{"formula": "CsCl-type IrAl", "case": "at 6 GPa", "xc": "r²SCAN", "remark": "doubtful", "DOS near EF (about ±0.2 eV) [states/eV per atom]": 0.193}